Task: estimate the r2SCAN meta-GGA result for lead chloride (Fm-3m).
Answer: ion-clamped dielectric constant 4.25, min. optical phonon freq. 68 cm-1 and highest zone-centre vibrational frequency including the LO shift 192 cm-1
In experiments on PbCl2 (Pnma), the electronic permittivity is 4.5 (square of refractive index).

Q: What does HSE06 hybrid DFT give for monoclinic KClO3 (P21/m)?
A: The ion-clamped dielectric constant is 2.10, the lowest zone-centre optical mode frequency is 54 cm-1 and the highest zone-centre vibrational frequency including the LO shift is 1091 cm-1.

Q: What does r2SCAN meta-GGA give for Rb4Ta3SbO12 (C2)?
A: The ion-clamped dielectric constant is 3.34, the lowest zone-centre optical mode frequency is 46 cm-1, the highest zone-centre vibrational frequency including the LO shift is 883 cm-1 and the mean infrared-active phonon frequency is 113 cm-1.

Q: What does r2SCAN meta-GGA give for CaP2O6 (C2/c)?
A: The ion-clamped dielectric constant is 2.36, the lowest zone-centre optical mode frequency is 69 cm-1 and the highest zone-centre vibrational frequency including the LO shift is 1353 cm-1.

Task: estimate the r2SCAN meta-GGA result for Sr4SnO6 (R-3c).
Answer: ion-clamped dielectric constant 3.63, lowest zone-centre optical mode frequency 73 cm-1 and highest zone-centre vibrational frequency including the LO shift 569 cm-1

Task: estimate the r2SCAN meta-GGA result for LiHgBS3 (Cc).
Answer: ion-clamped dielectric constant 5.30

Task: estimate the r2SCAN meta-GGA result for LuCuSe2 (P2/m).
Answer: ion-clamped dielectric constant 8.46, lowest zone-centre optical mode frequency 60 cm-1 and highest phonon frequency 221 cm-1

Task: estimate the r2SCAN meta-GGA result for niobium dioxyfluoride (P-6m2).
Answer: ion-clamped dielectric constant 3.88, min. optical phonon freq. -45 cm-1, highest zone-centre vibrational frequency including the LO shift 965 cm-1, largest principal refractive index 2.27 and max. principal BEC of Nb 10.07 e

Task: estimate the r2SCAN meta-GGA result for beta-GaS (P63/mmc).
Answer: ion-clamped dielectric constant 5.55, lowest zone-centre optical mode frequency 16 cm-1, highest zone-centre vibrational frequency including the LO shift 362 cm-1 and mean infrared-active phonon frequency 294 cm-1
Experiment gives it an electronic permittivity of 6.7 (hexagonal, in the basal plane).

Task: estimate the r2SCAN meta-GGA result for Pb3(CN2)S2 (Cmc21).
Answer: ion-clamped dielectric constant 8.45

Q: What does r2SCAN meta-GGA give for Ca2PdTiO6 (P21/c)?
A: The ion-clamped dielectric constant is 7.87, the lowest zone-centre optical mode frequency is 123 cm-1, the highest zone-centre vibrational frequency including the LO shift is 747 cm-1 and the mean infrared-active phonon frequency is 235 cm-1.

Task: estimate the r2SCAN meta-GGA result for BaAg2GeS4 (I-42m).
Answer: ion-clamped dielectric constant 6.01, lowest zone-centre optical mode frequency -12 cm-1 and highest zone-centre vibrational frequency including the LO shift 409 cm-1

Q: What does r2SCAN meta-GGA give for Cs2NbSCl5 (I4mm)?
A: The ion-clamped dielectric constant is 3.30.

Q: What does r2SCAN meta-GGA give for BeAl2Po4 (I-4)?
A: The ion-clamped dielectric constant is 9.22.

Task: estimate the r2SCAN meta-GGA result for cesium dibromoiodide (R-3m).
Answer: ion-clamped dielectric constant 3.53, lowest zone-centre optical mode frequency 40 cm-1 and highest zone-centre vibrational frequency including the LO shift 210 cm-1

Task: estimate the r2SCAN meta-GGA result for rhodium vanadate (I41md).
Answer: ion-clamped dielectric constant 15.77